DFT results

Mg3PtCu2 (P-3m1) by DFT (r2SCAN) -> ε2^inter(3 eV) 5.8, ε2^inter(5 eV) 3.7
Mg2Ir5ZnP2 (P4/mbm) by DFT (r2SCAN) -> ε2^inter(3 eV) 11, ε2^inter(5 eV) 8.3
LaCuAuIn (F-43m) by DFT (r2SCAN) -> ε2^inter(3 eV) 7.4, ε2^inter(5 eV) 7.3
Sr2Pd3ZnGa4 (P-4m2) by DFT (r2SCAN) -> ε2^inter(0.5 eV) 82, ε2^inter(0.75 eV) 52, ε2^inter(1 eV) 35, ε2^inter(1.25 eV) 27, ε2^inter(1.5 eV) 19, ε2^inter(2 eV) 12
BaGaBi2 (C2/c) by r2SCAN+rVV10 -> ε2^inter(3 eV) 15, ε2^inter(5 eV) 6.9
LaRhGa2 (P21/m) by DFT (r2SCAN) -> ε2^inter(3 eV) 13, ε2^inter(5 eV) 8.3
ScHf5 (P-62m) by DFT (r2SCAN) -> ε2^inter(3 eV) 18, ε2^inter(5 eV) 5.8
CaMgAu (P4/nmm) by DFT (r2SCAN) -> ε2^inter(3 eV) 4.1, ε2^inter(5 eV) 4.7
Rh3Bi2As (Cmc21) by DFT (r2SCAN) -> ε2^inter(0.5 eV) 52, ε2^inter(0.75 eV) 47, ε2^inter(1 eV) 38, ε2^inter(1.25 eV) 35, ε2^inter(1.5 eV) 33, ε2^inter(2 eV) 22
V2PdPt (P4/mmm) by DFT (r2SCAN) -> ε2^inter(3 eV) 19, ε2^inter(5 eV) 8.8
Zr2Pd2In (P42/mnm) by DFT (r2SCAN) -> ε2^inter(3 eV) 14, ε2^inter(5 eV) 11
Ru2WAl (Fm-3m) by DFT (r2SCAN) -> ε2^inter(0.5 eV) 28, ε2^inter(0.75 eV) 25, ε2^inter(1 eV) 17, ε2^inter(1.25 eV) 11, ε2^inter(1.5 eV) 10, ε2^inter(2 eV) 16
Ca6AuZn5 (Cmmm) by DFT (r2SCAN) -> ε2^inter(3 eV) 6.2, ε2^inter(5 eV) 4.4
Co2HfGe (Fm-3m) by DFT (r2SCAN) -> ε2^inter(3 eV) 17, ε2^inter(5 eV) 15
SrCaInAl (F-43m) by DFT (r2SCAN) -> ε2^inter(3 eV) 6.6, ε2^inter(5 eV) 5.2
Pd4Pt4Au (I4/mmm) by DFT (r2SCAN) -> ε2^inter(0.5 eV) 108, ε2^inter(0.75 eV) 62, ε2^inter(1 eV) 46, ε2^inter(1.25 eV) 36, ε2^inter(1.5 eV) 28, ε2^inter(2 eV) 19